Calculated properties

cubic Mg6O8Ti (Fm-3m), magnesium-site antimony (Sb_Mg), site fraction 1/24; DFT (LDA); largest spin moment on one atom 0.280 μB
orthorhombic Cs2GaLi3O4 (Ibam); DFT-HSE06; calculated widest gap near the Fermi level 5.508 eV; calculated gap between filled and empty levels 5.508 eV
trigonal GeS2Se6Sn3 (P3m1), neutral germanium-on-sulfur antisite defect (Ge_S) (site 1 of 2), periodic cell with 36 atoms; HSE06+D3(BJ); calculated widest gap near the Fermi level 0.213 eV; calculated gap between filled and empty levels 0.000 eV
(100)-oriented tetragonal BrCl5Cs2Ge surface (I4mm), 14.7-Å-thick slab; DFT-HSE06; calculated smallest direct gap 3.286 eV
CdGeO3 perovskite, germanium-site gallium (Ga_Ge), site fraction 1/8; DFT-r2SCAN; lattice constant a 5.302 Å; lattice constant b 7.461 Å; lattice constant c 5.235 Å; mean distance from the doped site to its 6 nearest neighbours 1.985 Å; change in volume per atom 0.832 %
(11-20)-oriented rhombohedral Ag3Co3Cu surface (R3m), 4.0-Å-thick slab; DFT-PBEsol (remark: doubtful); spin polarisation near the Fermi level -64.78 %
Mg14YSn (Amm2), Ag substituting for Mg (site 4 of 7), 1 in 42; DFT-PBEsol; substitution energy -0.37 eV
CsPS3 (Immm), As substituting for S (5-fold site), 1 in 18; HISS; calculated widest gap near the Fermi level 1.720 eV; calculated gap between filled and empty levels 1.720 eV; net spin moment of the cell 1 μB; largest spin moment on one atom 0.344 μB
hexagonal GeTiZr (P-62m); OFR2 (remark: doubtful: it includes the strain energy of another functional's geometry); energy of mixing from Zr2Ge and Ti2Ge in the P-62m structure 154.7 meV/atom
tetragonal Mg2Pt (I4/mcm), magnesium-site manganese (Mn_Mg), site fraction 1/16; DFT-PBEsol; substitution energy 1.33 eV
trigonal HfO6Pt2 (P-31m); SevenNet-0 (machine-learned potential); formation energy -1.46 eV/atom
orthorhombic B4MoNbW2 (Amm2), neutral tungsten vacancy (V_W), 24-atom supercell, referenced to the pure elements; DFT-r2SCAN; formation energy 1.94 eV
In4P3As (Pm), neutral In vacancy (site 8 of 8), 32-atom cell, from the pure elements; PBEsol+D3(BJ) (remark: doubtful: it includes the strain energy of another functional's geometry); formation energy 3.94 eV
tetragonal AlMn2 (I4/mmm); DFT-HSE06; calculated band gap 0.00 eV
(010)-oriented monoclinic Ca2N2S surface (C2/c), 5.8-Å-thick slab; DFT-r2SCAN (remark: doubtful: the gap is so narrow that the bands may be crossed or inverted); calculated band gap 0.02 eV
tetragonal BrLaO (P4/nmm); DFT-r2SCAN; lattice constant a 4.138 Å; lattice constant c 7.639 Å; density 5.961 g/cm³; mean distance to the nearest neighbour 2.695 Å; shortest distance between two atoms 2.392 Å; vs lab value: a = 4.145, c = 7.359 Å (PbFCl type), density 6.11 g/cm³ (PbFCl type, X-ray density from lattice constants, X-ray diffraction)
Y3IrAu2In3 (P-62m), (10-10) surface, 13.2 Å film; DFT-r2SCAN; work function 3.44 eV
rhombohedral C7Si5Ti2 (R3m); WC; calculated widest gap near the Fermi level 1.032 eV; calculated gap between filled and empty levels 1.032 eV
triclinic GeLa3Pt3 (P-1); DFT-PBEsol; density of states within about 0.4 eV of the Fermi level 0.744 states/eV per atom
monoclinic LaRhSr2 (Cm), neutral rhodium vacancy (V_Rh), periodic cell with 36 atoms; DFT-PBEsol (remark: doubtful: it relaxed to a cell whose proportions differ from the given one's by over 8%); density of states within about 0.4 eV of the Fermi level 0.916 states/eV per atom
Mg3ZnV2O8 (R-3m); DFT-HSE06 (remark: doubtful: the run may have ended in a false, metastable or unconverged electronic or spin state); calculated band gap 0.00 eV
monoclinic MoS3Se7Ta4 (Cm), sulfur-site nitrogen (N_S) (site 1 of 3), site fraction 1/9; r2SCAN+D3(BJ); lattice constant a 5.844 Å; lattice constant b 3.370 Å; lattice constant c 31.75 Å; mean distance from the doped site to its 3 nearest neighbours 2.041 Å; change in volume per atom -0.252 %
triclinic P4PtSi4 (P1), silicon-site gallium (Ga_Si) (site 4 of 4), site fraction 1/16; DFT-r2SCAN; substitution energy -0.36 eV
monoclinic PdSi2Ti2 (C2/m), neutral titanium vacancy (V_Ti) (site 1 of 2), 30-atom supercell, referenced to the pure elements; AM05 (remark: doubtful: it includes the strain energy of another functional's geometry); formation energy 2.96 eV